First-principles data

Ga-site Sr in wurtzite GaN (defect charge of -1) was studied in r²SCAN (remark: such values missed their lab check), where its average change in nitrogen 1s binding energy from its perfect-crystal value for 3 atoms 2.3 Å from the defect center (initial-state approximation) equals -1.54 eV, its initial-state N 1s core-level binding energy shift relative to the pristine crystal for an atom 2.4 Å from the defect center equals -1.44 eV and its initial-state N 1s core-level binding energy shift relative to the pristine crystal for an atom 3.1 Å from the defect center equals -0.12 eV.
Within r²SCAN, the B–Ge complex (B_{Al}–Ge_{Al}) in wurtzite AlN (#186) (defect charge of -1) (remark: such values missed their lab check) is found to have an initial-state N 1s core-level binding energy shift relative to the pristine crystal for an atom 1.2 Å from the defect center of -1.46 eV, an initial-state N 1s core-level binding energy shift relative to the pristine crystal for an atom 2.4 Å from the defect center of -1.81 eV, a nitrogen 1s initial-state chemical shift in binding energy, referenced to the perfect lattice and averaged over the 2 atoms in the lower-valued of 2 distinct sets lying 2.8 Å from the centre of the defect of -0.21 eV, a N 1s BE(defective) − BE(pristine), initial state only, 2-atom mean for the higher-valued of 2 kinds of site at 2.8 Å from the defect centre of -0.11 eV, an initial-state N 1s core-level binding energy shift relative to the pristine crystal for an atom 3.6 Å from the defect center of -0.49 eV and an average change in nitrogen 1s binding energy from its perfect-crystal value for 2 atoms 3.7 Å from the defect center (initial-state approximation) of -0.70 eV.
The Mg–H complex (Mg_{B}–H_{i}) in BN (#216) (defect charge of 0) was studied in r²SCAN (remark: such values missed their lab check), where its initial-state N 1s core-level binding energy shift relative to the pristine crystal for an atom 0.4 Å from the defect center equals 0.47 eV, its nitrogen 1s initial-state chemical shift in binding energy, referenced to the perfect lattice and averaged over the 3 atoms in the lower-valued of 2 distinct sets lying 2.7 Å from the centre of the defect equals -1.62 eV and its N 1s BE(defective) − BE(pristine), initial state only, 3-atom mean for the higher-valued of 2 kinds of site at 2.7 Å from the defect centre equals 0.36 eV.